DFT results

Calculations on the reaction Ru(EtCp)* + H2 → RuH* + EtCpH on methylated amorphous SiO2 (a model of SiOCH), with 2.8 Si-CH3 and 1.4 OH per nm², carrying the product of O-H* + Ru(EtCp)(dmpd) → O-Ru(EtCp)* + Hdmpd (surface cell area 1.45 nm², p = 10 Pa) with transition-state theory on rev-vdW-DF2//r²SCAN+rVV10 (remark: not checked against measurements; from a constrained structure, not a true saddle; one patch of a glass that a learned potential made; the precursor's own reaction is doubtful; the slab may have a lower form; with estimated vibrations) yield a lg(k/s⁻¹) for the reaction starting from the adsorbed state, 250 °C of 6.1.
Calculations on the reaction N-H* + MoO2(acac)2 → N-MoO(OH)(acac)2* (MoO2(acac)2 = bis(acetylacetonato)dioxomolybdenum) on amorphous Si3N4 with 4.3 NH2 and 4.3 NH per nm² (2.33 nm² cell, gas at 10 Pa) with transition-state theory on HSE06-D3(BJ)//r²SCAN+rVV10 (remark: r2SCAN+rVV10 missed its lab check on sticking probabilities; its edge-sharing tetrahedra may be unusually reactive; one patch of a glass that a learned potential made; the slab has a lower form; with estimated vibrations) yield a lg(k/s⁻¹) for the reaction starting from the adsorbed state, 250 °C of 2.7.
With transition-state theory on optB88-vdW//r²SCAN+rVV10, we obtain for the reaction Ru(EtCp)(NC4H4) → Ru(EtCp)* + NC4H4* (Ru(EtCp)(NC4H4) = (ethylcyclopentadienyl)(pyrrolyl)ruthenium) at a full inhibitor layer of butanethiol (bound by BuSH → C4H9S* + ½ H2; 5.7 per nm²) on clean (0001) facet of Ru (surface cell area 1.57 nm², p = 10 Pa) (remark: not checked against measurements; from a constrained structure, not a true saddle; the inhibitors move aside, over an unknown barrier; with estimated vibrations) a lg(k/s⁻¹) for the reaction starting from the adsorbed state, 250 °C of -45.6.
With transition-state theory on rev-vdW-DF2//r²SCAN+rVV10, we obtain for the reaction O-H* + Ru(tmm)(CO)3 → O-Ru(CO)3(tmm·H)* (Ru(tmm)(CO)3 = tricarbonyl(trimethylenemethane)ruthenium) at a full inhibitor layer of ethanol (bound by EtOH + OH* → C2H5O* + H2O; 5.4 per nm²) on a-Al2O3 slab with 7.2 surface OH per nm² (surface cell area 1.11 nm², p = 10 Pa) (remark: not checked against measurements; from a constrained structure, not a true saddle; one patch of a glass that a learned potential made; the slab has a lower form; with estimated vibrations) a lg(k/s⁻¹) for the reaction starting from the adsorbed state, 250 °C of -32.8.
Calculations on the reaction BuSH → SBu* + H* (by S-H scission; BuSH = butanethiol) on a-HfO2 slab with 6.7 surface OH per nm² (surface cell area 1.19 nm², p = 10 Pa) with transition-state theory on optB88-vdW//r²SCAN+rVV10 (remark: r2SCAN+rVV10 missed its lab check on sticking probabilities; one patch of a glass that a learned potential made; with estimated vibrations) yield a lg(k/s⁻¹) for the reaction starting from the adsorbed state, 250 °C of 10.2.
With transition-state theory on optB88-vdW//r²SCAN+rVV10, we obtain for the reaction [C4H11O3P]* + Ru(tmm)(CO)3 → [C4H11O3P]Ru(tmm)(CO)2* + CO (Ru(tmm)(CO)3 = tricarbonyl(trimethylenemethane)ruthenium) at a full inhibitor layer of butylphosphonic acid (bound by BuPO3H2 → PC4H10O3* + ½ H2; 5.4 per nm²) on clean (110) facet of W (surface cell area 1.48 nm², p = 10 Pa) (remark: not checked against measurements; from a constrained structure, not a true saddle; with estimated vibrations) a lg(k/s⁻¹) for the reaction starting from the adsorbed state, 250 °C of -51.4.
With transition-state theory on optB88-vdW//r²SCAN+rVV10, we obtain for the reaction MoO2Cl2 → MoO2Cl* + Cl* at a full inhibitor layer of hexanethiol (bound by HexSH → C6H13* + S* + ½ H2; 2.6 per nm²) on clean (110) facet of Mo (surface cell area 1.54 nm², p = 10 Pa) (remark: not checked against measurements; a higher saddle may lie on the way; from a constrained structure, not a true saddle; the inhibitors move aside, over an unknown barrier; with estimated vibrations) a lg(k/s⁻¹) for the reaction starting from the adsorbed state, 400 °C of 10.8.
With transition-state theory on ωB97M-V//r²SCAN+rVV10, we obtain for the reaction Ru(tmm)(CO)3 → Ru(tmm)(CO)2* + CO (Ru(tmm)(CO)3 = tricarbonyl(trimethylenemethane)ruthenium) at a full inhibitor layer of 3-hexyne (bound by hexyne + H* → C6H11*; 2.7 per nm²), less one molecule per cell, on amorphous TiO2 with 4.1 OH per nm² (1.46 nm² cell, gas at 10 Pa) (remark: not checked against measurements; an unconfirmed saddle; one patch of a glass that a learned potential made; with estimated vibrations) a lg(k/s⁻¹) for the reaction starting from the adsorbed state, 250 °C of -2.4.